Computed values

crystal & symmetry & method & volume [Å³/atom] \\
\hline
LiIn3As2S2 & P-4m2, tetragonal & r2SCAN & 25.5 \\
Zr2Co12P7 & P-6, hexagonal & r2SCAN & 11.4 \\